DFT results

When ScAl7 (space group Fm-3m) is calculated with r²SCAN, the elastic constant (C11) is 144 GPa, the elastic constant (C12) is 62.1 GPa and the elastic constant (C44) is 44.0 GPa.
When Ti<sub>3</sub>Ge (space group I-4) is calculated with r²SCAN, the elastic constant (C16) is 15.8 GPa.
When Sr<sub>2</sub>CaPt<sub>7</sub>Al<sub>2</sub> (space group R-3m) is calculated with r²SCAN, the elastic constant (C11) is 214 GPa, the elastic constant (C12) is 85.4 GPa, the elastic constant (C13) is 86.9 GPa, the elastic constant (C33) is 216 GPa, the elastic constant (C44) is 48.2 GPa and the elastic constant (C14) is 11.0 GPa.
When Sr2MgAu2 (space group C2/m) is calculated with r²SCAN, the elastic constant (C44) is 19.5 GPa, the elastic constant (C55) is 20.1 GPa, the elastic constant (C66) is 24.6 GPa, the elastic constant (C15) is -3.5 GPa, the elastic constant (C25) is -0.2 GPa and the elastic constant (C35) is -5.1 GPa.
We ran r²SCAN on BaBOF<sub>3</sub> (space group P2<sub>1</sub>/c) and found that its elastic constant (C11) is 71.6 GPa, its elastic constant (C12) is 28.5 GPa, its elastic constant (C13) is 36.4 GPa, its elastic constant (C22) is 59.1 GPa, its elastic constant (C23) is 59.4 GPa and its elastic constant (C33) is 177 GPa.
When Tl<sub>2</sub>SiF<sub>6</sub> (space group Fm-3m) is calculated with r²SCAN, the elastic constant (C11) is 34.6 GPa, the elastic constant (C12) is 21.1 GPa and the elastic constant (C44) is 5.8 GPa.
When K<sub>3</sub>NdP<sub>2</sub>S<sub>8</sub> (space group P2<sub>1</sub>/c) is calculated with r²SCAN+rVV10, the elastic constant (C44) is 6.5 GPa, the elastic constant (C55) is 12.2 GPa, the elastic constant (C66) is 6.2 GPa, the elastic constant (C15) is 7.8 GPa, the elastic constant (C25) is -1.8 GPa and the elastic constant (C35) is 7.1 GPa.
When CaY(BO<sub>3</sub>)<sub>2</sub> (space group R-3) is calculated with r²SCAN, the elastic constant (C11) is 188 GPa, the elastic constant (C12) is 84.5 GPa, the elastic constant (C13) is 76.2 GPa, the elastic constant (C33) is 110 GPa, the elastic constant (C44) is 44.0 GPa and the elastic constant (C14) is 21.5 GPa.
We ran r²SCAN+rVV10 on BaAg<sub>2</sub>GeSe<sub>2</sub>S<sub>2</sub> (space group C2) and found that its elastic constant (C46) is -0.8 GPa.
We ran r²SCAN+U on BaLa<sub>2</sub>TiO<sub>5</sub> (space group Immm) and found that its elastic constant (C44) is 42.7 GPa, its elastic constant (C55) is 35.9 GPa and its elastic constant (C66) is 52.9 GPa.
We ran r²SCAN on Mg<sub>2</sub>HfTi (space group R3m) and found that its elastic constant (C11) is 138 GPa, its elastic constant (C12) is 52.0 GPa, its elastic constant (C13) is 19.9 GPa, its elastic constant (C33) is 149 GPa, its elastic constant (C44) is 34.3 GPa and its elastic constant (C14) is -13.5 GPa.
We ran r²SCAN on Y<sub>5</sub>Cu<sub>4</sub>Al (space group P4/mmm) and found that its elastic constant (C11) is 116 GPa, its elastic constant (C12) is 49.3 GPa, its elastic constant (C13) is 52.1 GPa, its elastic constant (C33) is 112 GPa, its elastic constant (C44) is 39.5 GPa and its elastic constant (C66) is 43.9 GPa.
When Li<sub>2</sub>TlGaSe<sub>4</sub> (space group I-4) is calculated with r²SCAN+rVV10, the elastic constant (C16) is -0.8 GPa.
When Ce<sub>2</sub>SiO<sub>4</sub>Te (space group Pbcm) is calculated with r²SCAN+U, the elastic constant (C44) is 50.9 GPa, the elastic constant (C55) is 46.9 GPa and the elastic constant (C66) is 45.8 GPa.
When SrZnMnSe<sub>3</sub> (space group Cmcm) is calculated with r²SCAN (remark: elastically unstable), the elastic constant (C44) is -5.8 GPa, the elastic constant (C55) is 26.7 GPa and the elastic constant (C66) is 32.3 GPa.
We ran r²SCAN on La<sub>8</sub>GaAl<sub>2</sub> (space group C2/m) and found that its elastic constant (C44) is 27.9 GPa, its elastic constant (C55) is 7.9 GPa, its elastic constant (C66) is 17.6 GPa, its elastic constant (C15) is -2.1 GPa, its elastic constant (C25) is 0.5 GPa and its elastic constant (C35) is 3.8 GPa.